Computed values

formula & space group & case & functional & remark & result \\
\hline
(2×2)-O/Ru(0001) (0.25 ML, hcp hollow) & - & surface O atom (bonded to 3 Ru, and to Ta of the adsorbate; 0.1 Å above the adsorbate-free surface's top heavy atom) beside intact adsorbed TaF5, 0.99 nm⁻² coverage & PBEsol ΔSCF on r²SCAN+rVV10 geometries & its lab check passed, but had no case like this & O 1s core-electron binding energy (CEBE) from E$_F$ on a scale anchored to one measured line 530.88 eV \\
reaction of Sn(OH)$_3$(OIn(OH)$_2$(H$_2$O)) with HCl in water to yield InCl(OH)$_2$(H$_2$O) and Sn(OH)$_4$ & - & in pure water, 1 M undissociated molecules, continuum solvation only & ωB97M-V/C-PCM//B3LYP-D4 & checked against only a few measurements & ΔG$_{rxn}$ at 25 °C -85.2 kJ mol⁻¹ \\
free-standing ZrO$_2$ slab (parent phase: polar orthorhombic Pca21, orientation: (001), cation layers: 4) & - & polar axis along c, 1×2 supercell, 1 O²⁻ transferred from the negative to the positive surface per 53 Å² & LDA on r²SCAN+rVV10 geometries & not checked against measurements & relative energy of the parent bulk polymorph, referenced to bulk monoclinic P21/c 40.1 meV per cation \\
InGaZnO$_4$ (amorphous, low density, 4.75 g/cm³) & - & O atom (bonded to 1 Ga and 2 Zn; 3.31 Å from the defect) at interstitial H (charge -1; as a hydroxyl; nearest metals Zn at 2.6 Å, In at 2.7 Å, Ga at 2.7 Å, Zn at 2.8 Å and Ga at 2.9 Å) & LAK on r²SCAN geometries & such values missed their lab check; a learned potential made the glass; metals trap two of the electrons, and in HSE06 such forms are almost never as stable as charge +1; includes a lasting rearrangement of the glass & ¹⁷O quadrupole coupling C_Q (eQV_zz/h) 4.60 MHz \\
Rb + Pt system (two neutral atoms in free space) & - & pair energy minus the sum of the isolated-atom energies, lowest state found & scalar-relativistic PBE0 & not checked against measurements & interaction energy at a separation of 0.8 Å 625.0 eV; interaction energy at a separation of 0.9 Å 381.5 eV; interaction energy at a separation of 1 Å 234.9 eV \\
Cu (copper) & No. 225 & Ti-C pair (Ti on Cu's site and interstitial C), supercell size: 108 sites & r²SCAN & not checked against measurements; only an order of magnitude, with no vibrational entropy & log₁₀ K$_{eq}$ for the pairing reaction X + Y ⇌ XY at 100 °C (dilute limit, concentrations normalized per host atom) 12.1; log₁₀ K$_{eq}$ for the pairing reaction X + Y ⇌ XY at 400 °C (dilute limit, concentrations normalized per host atom) 7.1 \\
aminated monoclinic HfO2(001), with 3.8 bridging NH2 and 3.8 bridging OH per nm² & - & O atom (in C2H3O2; bonded to C, and to 2 Hf of the surface) of reacted acetic acid (split into C2H3O2 (on Hf) and H (on N)), coverage 0.95 per nm² & HSE06 ΔSCF on r²SCAN+rVV10 geometries & its lab check passed, but had no case like this; the surface is metastable, as it has a lower form; other products may be lower & O 1s binding energy (referenced to the vacuum level of the adsorbate-free surface, calibrated to one measured line) 536.42 eV; oxygen 1s core-electron binding energy shift (ΔCEBE) from the same level in the substrate 1.72 eV \\
the gas-phase dissociative ionization e⁻ + Sn(SiCl3)Cl3 → SnCl3 + SiCl3⁺ + 2 e⁻ & - & - & PBE0-D3(BJ)//ωB97X-D3(BJ) & not checked against measurements & thermochemical threshold E$_{th}$(0 K) 10.47 eV \\
one W atom filling a single Si vacancy 5.4 Å beneath the Sc-terminated (010) facet of ScSi & - & axes c < a < b & rev-vdW-DF2 & run without spin, though it may be magnetic & height h of W above the top atoms of the bare surface -5.27 Å; distance of W from the ideal lattice position 0.12 Å; W–Si nearest-neighbour distance 2.52 Å; W–Sc nearest-neighbour distance 2.73 Å; net charge on tungsten (Bader partitioning) -1.50 e; maximum displacement of the host atoms 0.12 Å \\
hydrolysis of the Ge–Si bond in the SiGe cluster model Ge(GeH$_3$)$_2$(OH)-SiH$_3$ by H2O in aqueous solution & - & adduct-free direct route in pure H₂O, 3 explicit waters in addition to the reactants & PBE0-D3(BJ)/SMD//B3LYP-D4 & this method missed its lab check; ωB97M-V's barriers for Ge and SiGe are far above those from measured etch rates & ΔG‡ at 25 °C (maximum rise in G from the reactants or any prior minimum) 162.0 kJ mol⁻¹; log10 of the Eyring rate constant per bond (s⁻¹) in pure water at 25 °C -15.6 \\
Si (silicon) & - & substitutional In impurity (In$_{\mathrm{Si}}$), charge 0, spin 1/2, about Cs symmetry, nucleus: Si with 4 Si at 2.35 to 2.36 Å, 3.72 Å from the atom with the most spin & HSE06 & the cell is far too small for this state; the isotropic part lacks core polarization & ²⁹Si Fermi contact term -5.06 MHz; A$_{dip}$(²⁹Si) (A∥ = A$_{iso}$ + 2A_dip) -4.16 MHz \\
the aqueous cleavage of the Si-N bond of Si(OH)2-NH in the ring Si(OH)2NH(SiH2NH)3 (a cluster model of silicon nitride) by water (helped by H3PO4) & - & 3 further explicit waters, etchant at 1 mol/L, associative path & LC-ωPBE-D3(BJ)/SMD//B3LYP-D4 & this method missed its lab check & ΔG$_{RC}$ relative to isolated reactants (T = 25 °C) 20.9 kJ mol⁻¹; free energy of the Si–O bond-forming transition state TS1 relative to the isolated reactants at 25 °C 47.6 kJ mol⁻¹; G$_{rel}$ of the 1st intermediate (adduct, T = 25 °C, referenced to separated reactants) 32.9 kJ mol⁻¹; G$_{rel}$ of the 2nd TS (H transfer, 25 °C, reference: reactants at infinite separation) 45.5 kJ mol⁻¹; free energy of intermediate 2 (an adduct) with respect to the isolated reactants at 25 °C 28.9 kJ mol⁻¹; free energy of the third transition state (Si-N bond breaking) with respect to the isolated reactants at 25 °C 40.2 kJ mol⁻¹ \\